Calculated properties

LiMgPtGe [No. 216] was studied in r²SCAN, where its net magnetic moment μ equals 0.0 μB per atom. Ho2Mg3Ni2 [Cmmm] was studied in r²SCAN (remark: 4f moments left out), where its net magnetic moment μ equals 0.0 μB per atom. Zr2Mo2C3 [No. 12] was studied in r²SCAN, where its net magnetic moment μ equals 0.0 μB per atom. Within r²SCAN, Hf2NbMn3 [P63/mmc] is found to have a net magnetic moment μ of 0.0 μB per atom. Within rev-vdW-DF2, anti-CdI2-type Ti2O [No. 164] is found to have a net magnetic moment μ of 0.0 μB per atom. Within r²SCAN, CdIn7 [Fm-3m] is found to have a net magnetic moment μ of 0.0 μB per atom. TmPdP [No. 62] was studied in r2SCAN+rVV10 (remark: 4f moments left out), where its net magnetic moment μ equals 0.0 μB per atom. Within r²SCAN, Sr5Tl3 [No. 140] is found to have a net magnetic moment μ of 0.0 μB per atom.